{"compound": "wet-etch step in which aqueous OH⁻ breaks the Ge-Sn bond of the GeSn cluster model GeH3-SnH3", "system": "microsolvated by 3 additional H2O, c(etchant) = 1 mol/L, direct path without an adduct", "method": "ωB97M-V/SMD//B3LYP-D4", "remark": "this method missed its lab check", "electronic energy of the reactant complex relative to the separated reactants [kJ/mol]": -20.6, "electronic energy of the first transition state relative to the separated reactants (Ge-O forms and Ge-Sn breaks) [kJ/mol]": 15.6, "electronic energy of the intermediate relative to the separated reactants (with the bond broken and a new group on the center) [kJ/mol]": -11.5, "electronic energy of the second transition state relative to the separated reactants (H transfer) [kJ/mol]": 61.6, "electronic energy of the product complex relative to the separated reactants [kJ/mol]": 4.1}
{"compound": "4H-silicon carbide", "system": "substitutional W on the Si site (W_{Si}), Si_k site, net magnetic moment 0 μB when the charge is +2 and 1 μB when it is +1", "method": "HSE", "mass-weighted displacement ΔQ between the charge states (+2/+1) [amu^½ Å]": 0.69, "largest displacement of an atom between the charge states (+2/+1) [Å]": 0.05}
{"compound": "a free-standing (010) film of 6 cation layers cut from polar orthorhombic (Pca21) ZrO2", "system": "polar axis c, with 2 × (O replaced by 2 F) on each face per 27 Å² cell", "method": "r²SCAN+rVV10", "remark": "not checked against measurements; it may have no barrier to the lower form; only metastable; the k-mesh can miss a band edge", "ionisation energy (face with the higher vacuum level) [eV]": 9.65, "ionisation energy (face with the lower vacuum level) [eV]": 7.83, "electron affinity (face with the higher vacuum level) [eV]": 5.35, "electron affinity (face with the lower vacuum level) [eV]": 3.54, "calculated band gap (counting any surface states) [eV]": 4.30}
{"compound": "monoclinic IGZO (InGaZnO4)", "space_group": "P2/m, monoclinic", "system": "vacancy–Li complex (v_{In}–Li_{Zn}), cation-ordered model, 6-fold O-coordinated In site, mean neighbour distance 2.19 Å, spin moment 2 μB at charge 0 and 1 μB at charge -1", "method": "DD-r²SCAN", "remark": "the same atoms are lower as another defect", "mass-weighted displacement ΔQ between the charge states (0/-1) [amu^½ Å]": 3.10, "largest displacement of an atom between the charge states (0/-1) [Å]": 0.21}
{"compound": "the reaction CH3CHO* → CH3CO* + H* on Si-terminated IrSi(011) (axes b < a < c)", "method": "harmonic transition-state theory on r²SCAN+rVV10//rev-vdW-DF2", "remark": "the same calculation in rev-vdW-DF2 missed its lab check on barriers", "log10 of the forward rate constant in s⁻¹ (200 °C)": 7.9, "log10 of the forward rate constant in s⁻¹ (300 °C)": 8.8, "log10 of the forward rate constant in s⁻¹ (400 °C)": 9.4, "log10 of the backward rate constant in s⁻¹ (300 °C, per site at unit coverages)": 5.4, "log10 of the reaction probability per collision from the gas (300 °C)": 0.0}
{"compound": "gas-phase reaction Si(CH3)2(N(CH3)2)2 + C6H5OH → Si(CH3)2(OC6H5)(N(CH3)2) + HN(CH3)2", "system": "second reactant: a molecular model of a phenolic hydroxyl; surface modeled: an oxidised carbon mask, or a resist", "method": "PW6B95-D3(BJ)//ωB97X-D3(BJ)", "remark": "not checked against measurements; part of the path wasn't followed, so the barrier may be higher", "activation enthalpy at 298 K (from separated reactants, singlet path) [kJ/mol]": 45.3}
{"compound": "hexagonal cobalt (Co)", "space_group": "P6_3/mmc, hexagonal", "system": "C atoms dispersed at random in the lattice interstices, concentration of 3.1 per 100 lattice sites, magnetic moments initialized parallel, no lattice vibrations, isotropic average, spin-up and spin-down channels conducting in parallel", "method": "r²SCAN + Kubo-Greenwood on PBEsol geometries", "remark": "not checked against measurements; spin mixing could raise it; functionals differ widely on it; this functional tends to overestimate metals' moments", "residual resistivity [μΩ cm]": 20.3, "residual resistivity per defect concentration [μΩ cm per % of sites]": 6.5}
{"compound": "wurtzite Al0.83Sc0.17N doped with 2.08% Gd on the cation sites", "system": "zero stress, single Al39Sc8GdN48 SQS, homogeneous polarization switching via the nonpolar h-BN-like phase", "method": "r²SCAN", "remark": "not checked against measurements", "switching barrier [meV per formula unit]": 166.5, "energy of the reversed state relative to the start, with the dopants left in place [meV per formula unit]": 1.6}
{"compound": "Si-site Mn at the Σ11 symmetric tilt grain boundary with (113) boundary plane and [1-10] tilt axis in fluorite CoSi2", "system": "solute on the Si site 1.5 Å away from the interface plane, boundary area of 0.94 nm² per solute atom", "method": "r²SCAN", "remark": "not checked against measurements", "segregation energy from a substitutional site in bulk CoSi2 (negative if bound) [eV]": -0.69}
{"compound": "reaction Mo(CH2CHCH2)Cp(CO)2(g) + 3 chd(g) → Mo(s) + 3 C6H6(g) + 8/3 CH3CHCH2(g) + 2 CO(g)", "system": "chd: 1,3-cyclohexadiene", "method": "rev-vdW-DF2", "remark": "this method missed its lab check, putting depositions too far uphill", "electronic reaction energy [eV]": -0.01, "reaction free energy with each gas at 1 bar (200 °C) [eV]": -2.99, "reaction free energy with each gas at 1 bar (300 °C) [eV]": -3.57, "reaction free energy with each gas at 1 bar (400 °C) [eV]": -4.14}
{"compound": "Ru (0001), bare", "system": "hexamethyldisilazane adsorbed, 1.01 nm² surface unit cell", "method": "r²SCAN+rVV10", "molecular adsorption energy (negative if bound) [eV]": -1.06}
{"compound": "Ba-substituted m-phase HfO2 (P21/c) with a Ba cation fraction of 3.12% and a compensating O-vacancy fraction of 1.56%", "system": "epitaxially strained to the (111) plane of the polar phase at 0% biaxial strain, in its own lowest-energy orientation, single Hf31BaO63 SQS", "method": "r²SCAN", "remark": "not checked against measurements; the monoclinic phase is strongly distorted", "energy relative to the polar Pca21 film [meV per formula unit]": 33.0}
{"compound": "reactant complex of the gas-phase oxygen transfer RhCl3 + N2O → RhOCl3 + N2", "system": "calculated as a singlet", "method": "PW6B95-D3(BJ)//ωB97X-D3(BJ)", "remark": "not checked against measurements; a ground state's spin is unsure", "enthalpy at 298 K relative to the separated reactants [kJ/mol]": -37.7}
{"compound": "pre-reaction complex for the gas-phase abstraction reaction Zn(C2H5)2 + H → Zn(C2H4)(C2H5) + H2", "system": "spin doublet", "method": "r²SCAN-D4//ωB97X-D3(BJ)", "remark": "not checked against measurements", "enthalpy at 298 K relative to the separated reactants [kJ/mol]": -89.3}
{"compound": "gaseous AcOMe", "system": "name: methyl acetate", "method": "binary-encounter-Bethe (BEB) theory on Hartree-Fock orbitals with an ωB97M-V threshold", "remark": "not checked against measurements", "total electron-impact ionization cross section at 12 eV [Å²]": 0.119, "total electron-impact ionization cross section at 15 eV [Å²]": 0.541, "total electron-impact ionization cross section at 20 eV [Å²]": 2.19, "total electron-impact ionization cross section at 30 eV [Å²]": 5.35, "total electron-impact ionization cross section at 50 eV [Å²]": 8.45, "total electron-impact ionization cross section at 70 eV [Å²]": 9.45}
{"compound": "gas-phase abstraction Ru(Me-amd)2(CO)2 + H → Ru(CH3NC(CH3)NCH2)(Me-amd)(CO)2 + H2", "system": "Me-amd: N,N'-dimethylacetamidinate", "method": "PBE0-D3(BJ)//ωB97X-D3(BJ)", "remark": "the same calculation in ωB97M-V missed its lab check on activation energies", "activation enthalpy at 298 K (from separated reactants, doublet path) [kJ/mol]": -10.3}
{"compound": "the gas-phase dissociation SiH3I⁺ → SiH3 + I⁺", "method": "ωB97M-V//ωB97X-D3(BJ)", "remark": "not checked against measurements", "dissociation energy at 0 K [eV]": 4.00}
{"compound": "amorphous SiO2 with 4.1 OH/nm²", "system": "MoO2Cl2 adsorbed on a full inhibitor layer of (dimethylamino)trimethylsilane (bound by SiMe3(NMe2) + H* → SiC3H9* + C2H7N; 2.8 per nm²), 1.45 nm² surface unit cell", "method": "transition-state theory on optB88-vdW//r²SCAN+rVV10", "remark": "not checked against measurements; one patch of a glass that a learned potential made; the slab has a lower form; with estimated vibrations", "log10 of the rate constant of molecular desorption in s⁻¹ (250 °C)": 12.3}
{"compound": "TiN(111), with a full layer of NH in the places of the next N", "system": "N atom (in C6H18HfN3; bonded to 2 C and Hf; accepting an H bond from N; one of 3 alike) of the adsorbed product of the step N-H* + Hf(NMe2)4 → N-Hf(NMe2)3* + HNMe2, coverage 1.08 per nm²", "method": "r²SCAN+rVV10", "remark": "an idealized termination; the product may have lower forms", "shortest bond length N-C [Å]": 1.44, "longest bond length N-C [Å]": 1.45, "bond length N-Hf [Å]": 2.09, "hydrogen-bond length from H to its acceptor (accepted from N) [Å]": 2.20, "height above the adsorbate-free surface's top heavy atom [Å]": 2.7}
{"compound": "silicon (Si)", "system": "F–vacancy complex (F_{i}–v_{Si}), lowest-energy configuration for each charge state", "method": "HSE", "remark": "the spin is unsure", "relaxation volume (charge -1, Fermi level at the valence band top) [Å³]": -1.2, "relaxation volume (charge -1, Fermi level at the conduction band bottom) [Å³]": 1.6, "slope of the formation energy with tensile biaxial strain in the (001) plane (charge -1, Fermi level at the valence band top) [meV/%]": 9, "slope of the formation energy with tensile strain under uniaxial stress along [110] (charge -1, Fermi level at the valence band top, minimum over orientations) [meV/%]": -32, "slope of the formation energy with tensile strain under uniaxial stress along [110] (charge -1, Fermi level at the valence band top, maximum over orientations) [meV/%]": 41}
{"compound": "fluorite calcium fluoride", "system": "substitutional Si on the F site (Si_{F}), using elemental reference phases for the atomic chemical potentials", "method": "r²SCAN with HSE06 band edges", "remark": "an unsure finite-size correction; not checked against measurements", "formation energy with Fermi level in mid gap [eV]": 8.99, "most stable charge with Fermi level in mid gap [e]": 3}
{"compound": "B-doped AlN in the planar-constrained layered hexagonal phase (25% overall cation substitution, dopants only in every other (0001) plane)", "system": "unstrained Al36B12N48 supercell", "method": "LDA", "remark": "the same calculation in HSE06 missed its lab check", "calculated band gap (counting any defect levels) [eV]": 2.95}
{"compound": "complex of RuHF4 with SiHCl2F formed when RuF5 and SiH2Cl2 exchange ligands in the gas phase", "system": "on the quartet potential energy surface", "method": "PW6B95-D3(BJ)//ωB97X-D3(BJ)", "remark": "not checked against measurements", "enthalpy at 298 K relative to the separated reactants [kJ/mol]": -243.1}
{"compound": "HfO2, o-phase, Pbca, antipolar", "system": "epitaxial constraint: polar phase (001), biaxial strain +2%, orientation chosen by lowest energy for this phase", "method": "HSE06 on r²SCAN+rVV10 geometries", "remark": "not checked against measurements", "highest filled level relative to the polar Pca21 film's (aligned at the anions) [eV]": -0.13, "lowest empty level relative to the polar Pca21 film's (aligned at the anions) [eV]": -0.29}